Formula	Symmetry	Case	Theory	Remark	γ_surf [J m⁻²]
TiNb3Ga2	Cmmm	(010) surface, 13.0 Å film	r²SCAN	doubtful: it includes the strain energy of another functional's geometry	1.70
orthorhombic Y6PdCu5	#65	(0 1 0) slab, t_film = 7.3 Å	r²SCAN	-	1.22
Y3PtGa3Sn2	P-62m	(10-10) surface, 18.8 Å film	PBEsol	-	0.84
orthorhombic Cu2ZnGeS2Se2	#31	(0 1 0) slab, t_film = 13.2 Å	r²SCAN	-	0.21